compound  space group  method  B/G  longitudinal speed of sound [km s⁻¹]  transverse elastic wave velocity v_t [km s⁻¹]  average elastic wave velocity v_m [km s⁻¹]  T_D [K]  minimum lattice contribution to the thermal conductivity [W/(m K)]
Cu2SiO3  Cmc21  r2SCAN  4.15  4.33  1.85  2.09  272  0.86